Computed values

ScAgAlSn (Pmmm) was studied in DFT-r2SCAN, where its lattice constant a equals 4.201 Å, its lattice constant b equals 4.216 Å, its lattice constant c equals 4.381 Å, its density equals 6.390 g/cm³ and its mean distance to the nearest neighbour equals 2.976 Å.
Within rMS-RPBEl, L12 Ni<sub>3</sub>Fe (Pm-3m) is found to have a magnetic moment of 1.29 μB per atom. In experiments on Ni3Fe (Pm-3m), the saturation moment per atom is 1.2 μB (Cu3Au type, 0 K, ordered state).
TiCo<sub>2</sub>As<sub>2</sub> (P-3m1) (uniaxial strain ∥ [1-100]: +1.5%) was studied in DFT-PBEsol, where its density of states within about 0.2 eV of the Fermi level equals 0.810 states/eV per atom, its energy relative to the unstrained cell equals 1.329 meV/atom and its uniaxial stress, positive in tension equals 2.094 GPa.
Within rev-vdW-DF2, SrPbSCl<sub>2</sub> (P2/m) is found to have an electron effective mass of 0.56 electron masses.
Sn2NbPbO6 (P4mm) was studied in DFT-HSE06, where its density of states within about 0.2 eV of the Fermi level equals 0.103 states/eV per atom.
Within r²SCAN+rVV10, W5Se6Te4 (P-3m1) (on the lattice of Pt5Se6Te4) is found to have a mean distance to the nearest neighbour of 2.637 Å and a mean distance from the W site to its 6 nearest neighbours of 2.652 Å.
V2WO8 (P1) was studied in DFT-r2SCAN (remark: doubtful: it includes the strain energy of another functional's geometry), where its formation energy equals -2.37 eV per atom.
PtWSe<sub>4</sub> (R-3m) was studied in OFR2, where its density of states within about 0.2 eV of the Fermi level equals 0.238 states/eV per atom.
PbGe3Te4 (Pm-3m) was studied in vdW-DF2, where its formation energy equals -0.17 eV per atom.
Within DFT-PBEsol, In<sub>2</sub>ZnSiO<sub>4</sub> (C2/m) ((001)-plane biaxial strain: +1.5%) is found to have a density of states within about 0.2 eV of the Fermi level of 0.035 states/eV per atom, an energy relative to the unstrained cell of 5.194 meV/atom and a mean in-plane stress, positive in tension of 4.714 GPa.
Nb<sub>3</sub>W<sub>4</sub>Mo (I4/mmm) (at p = 5 GPa) was studied in DFT-r2SCAN, where its lattice constant a equals 4.508 Å, its lattice constant c equals 25.57 Å, its density equals 14.19 g/cm³, its mean distance to the nearest neighbour equals 2.756 Å, its shortest distance from Nb to its first shell of neighbours equals 2.746 Å and its longest distance from Nb to its first shell of neighbours equals 2.782 Å.
Within DFT-PBEsol, Nb<sub>2</sub>MoO<sub>8</sub> (Cmm2) (at p = 2.5 GPa) is found to have an electron effective mass of 1.19 electron masses.
Within DFT-r2SCAN, Sc<sub>4</sub>N<sub>2</sub>Te<sub>3</sub> (Pnma) (uniaxial strain ∥ [100]: -3%) is found to have an energy relative to the unstrained cell of 5.760 meV/atom and a uniaxial stress, positive in tension of -2.703 GPa.
TaRu<sub>4</sub>Al<sub>3</sub> (P4/mmm) was studied in DFT (LDA), where its volume equals 13.5 Å³ per atom.
Ba<sub>2</sub>Sc<sub>2</sub>O<sub>5</sub> (P4/mmm) was studied in mBEEF, where its formation energy equals -3.40 eV per atom.
RbK4CuBi2 (No. 166) was studied in M06-HF, where its calculated smallest direct gap equals 4.871 eV.
Within DFT-HSE06, LaTaN<sub>2</sub>O (Fmmm) ((001)-plane biaxial strain: -0.75%) (remark: doubtful) is found to have a hole mass (harmonic mean over directions) of 0.321 m_e.
Hf<sub>3</sub>Pd<sub>2</sub>Al<sub>3</sub> (P-62m) (uniaxial strain ∥ [1-100]: -3%) was studied in DFT-r2SCAN, where its volume equals 18.2 Å³ per atom.
Within MACE-MPA-0 (machine-learned potential), Cs<sub>2</sub>Te<sub>3</sub> (Cmc2<sub>1</sub>) (uniaxial strain ∥ [100]: +2%) is found to have a volume of 49.9 Å³ per atom.
Within DFT-PBEsol, NiMo5Ir2 (P-4m2) (on the lattice of TiMo5Ir2) is found to have a density of states within about 0.2 eV of the Fermi level of 1.044 states/eV per atom.
Within DFT-r2SCAN, Li3SO4F (P-43m) is found to have a volume of 9.9 Å³ per atom.
Cu<sub>2</sub>C<sub>2</sub>N<sub>2</sub>SeS (P3m1) was studied in DFT-PBEsol, where its volume equals 18.0 Å³ per atom.
anti-ThCr2Si2-type Gd<sub>2</sub>BiO<sub>2</sub> ([100]–[001] shear strain: +3%) was studied in DFT-PBEsol, where its calculated band gap equals 0.00 eV.
Within DFT (LDA), Ti2Pt3S5Se5 (P3m1) is found to have a calculated band gap of 0.00 eV.